Calculated properties

Q: What does r2SCAN+rVV10 give for MoCl5 adsorbed on a full inhibitor layer of (dimethylamino)trimethylsilane (bound by SiMe3(NMe2) → SiC5H14N* + ½ H2; 2.0 per nm²) on bare Mo(110) surface (simulation cell cross-section 1.54 nm²) (remark: the inhibitors move aside, over an unknown barrier)?
A: The shortest distance from the molecule's Cl to the surface's Mo is 2.54 Å, the height of the precursor's Mo above the undisturbed layer's top heavy atom is -0.8 Å and the net Bader charge of the adsorbed molecule is -1.58 e.